DFT results

compound  functional  result  observed
Ir(111) bonded to wurtzite-structured ZnO(11−20)  r2SCAN+rVV10 with HSE06 band edges  n-type barrier height 0.349 eV  Ir on ZnO: Schottky barrier for electrons 0.69 eV ((0001) face, Zn-terminated, n-type)
tetragonal SrHBr(001)/orthorhombic RuSb2(101)  r2SCAN+rVV10 with HSE06 band edges  valence band step from RuSb2 to SrHBr -2.37 eV; conduction band step from RuSb2 to SrHBr 1.88 eV  -